Calculated properties

With MACE-MPA-0+D3(BJ) (machine-learned potential), we obtain for Y6TaNbO14 [C2/m, monoclinic] (remark: doubtful: the cell and its end members may not have kept one structure) an E_mix (ref. Y3TaO7 and Y3NbO7, both Cmcm) of -0.839 meV per atom.